| formula | space group | functional | remark | result |
|---|---|---|---|---|
| monoclinic MnRhPuO6 | C2/c | r2SCAN+U | - | hole effective density of states (Nv) at 300 K 9.5e+19 per cm³; VB1–VB2 splitting in the spin channel of the VBM 0.00 eV; absolute energy difference between the majority- and minority-spin VBMs 0.53 eV |
| tetragonal Mn2Au6Ga | P4_2/mnm | r2SCAN | - | magnitude of the Mn spin magnetic moment with spin-orbit coupling 4.20 Bohr magnetons; net spin magnetic moment including spin–orbit interaction 8.48 μB per formula unit |
| tetragonal La2PdAu3In4 | P-4m2 | r2SCAN | - | Au 5d electron count per atom (filled states) 9.6; centre of gravity of the occupied Au 5d states with respect to the Fermi energy -4.96 eV; In 5s electron count per atom (filled states) 1.2; centre of gravity of the occupied In 5s states with respect to the Fermi energy -5.82 eV; In 5p electron count per atom (filled states) 2.3; centre of gravity of the occupied In 5p states with respect to the Fermi energy -2.74 eV |
| orthorhombic Fe2RuGe | Pmmm | r2SCAN | - | avg. Bader charge (Fe) 0.29 e; avg. Bader charge (Ru) -0.60 e; avg. Bader charge (Ge) 0.02 e |
| tetragonal Ni3Pd5 | P4/mmm | r2SCAN | metallic, and in good metals electrons carry most of the heat | Pugh's ratio B/G 2.61; P-wave velocity VP 5.10 km/s; transverse elastic wave velocity vt 2.57 km/s; mean sound speed 2.88 km/s; Debye temperature θD 360 K; minimum lattice thermal conductivity 1.0 W m-1 K-1 |
| tetragonal Pd2Cu9Au | P4/mmm | r2SCAN | - | total DOS at the Fermi energy calculated with SOC 0.29 per eV per atom |
| monoclinic ZnNiGe2O6 | C2/c | HSE06 | - | maximum absolute local magnetic moment on Ni (atomic-sphere integration) 1.73 Bohr magnetons |
| monoclinic Fr8I3Br4 | C2/m | r2SCAN+rVV10 | - | heat of formation -1.68 eV/atom |
| monoclinic VMo2Pd8 | C2/m | r2SCAN | - | heat of formation -0.12 eV/atom |
| tetragonal Cr9FeB6 | I4/m | r2SCAN | - | C16 12.8 GPa |
| orthorhombic Rb2Pd3S4 | Fddd | r2SCAN | - | nearest-neighbour bond length d(Pd–S) 2.35 Å; nearest-neighbour bond length d(Rb–S) 3.56 Å |
| tetragonal MgIr8 | I4/mmm | r2SCAN | - | ⟨V_Bader⟩(Mg) 4.7 Å³; ⟨V_Bader⟩(Ir) 15.6 Å³ |